Calculated properties

Within DFT (r2SCAN), a slab cut parallel to the (001) plane of Al2GeMn (thickness t ≈ 8 Å (ordered-cell indices)) is found to have a net moment of 0.20 μB/atom.